DFT results

O vacancy near the interface of m-HfO₂(001) on a-SiO₂, 6.0 Å into the amorphous SiO2 from interface 1, total charge 0, reaction: Si-Si + a free H atom → Si• + H-Si, or a bridge of H; r2SCAN+rVV10 + transition-state theory with a kT/h prefactor (remark: one path at one site in one model; not checked against measurements); log10 of the zero-point-corrected reverse rate per second (at 125 °C) 6.0; log10 of the zero-point-corrected reverse rate per second (at 400 °C) 9.1
defect-free O site near the all-amorphous interface of Al₂O₃ on InGaZn₄O₇, 0.7 Å into the amorphous Al2O3 from interface 1, total charge +1, reaction: O-H → H on another O, sought towards the channel's middle; HSE06 + transition-state theory with a kT/h prefactor (remark: one path at one site in one model; not checked against measurements); log10 of the zero-point-corrected reverse rate per second (at 125 °C) 10.2; log10 of the zero-point-corrected reverse rate per second (at 400 °C) 11.5
Si dangling bond, Si_3 backbonds, near the SiO₂/Si₀.₇₅Ge₀.₂₅(001) interface with Si₀.₇₅Ge₀.₂₅ pseudomorphic to Si, 0.8 Å into the Si0.75Ge0.25 from interface 2, total charge +1, reaction: Si-H + H in a bond of the channel → bare Si + H2; HISS + transition-state theory with a kT/h prefactor (remark: one path at one site in one model; the H2 is bound to the site; the same calculation in HSE06 missed its lab check); log10 of the zero-point-corrected reverse rate per second (at 125 °C) 7.5; log10 of the zero-point-corrected reverse rate per second (at 400 °C) 9.9
a regular Si-Ge bond near the interface of SiO2 on Ge(001), 0.2 Å into the amorphous SiO2 from interface 2, total charge 0, reaction: Si-Ge + H2 → Si-H + H-Ge; HISS + transition-state theory with a kT/h prefactor (remark: one path at one site in one model; not checked against measurements); log10 of the zero-point-corrected reverse rate per second (at 125 °C) -5.1; log10 of the zero-point-corrected reverse rate per second (at 400 °C) 2.5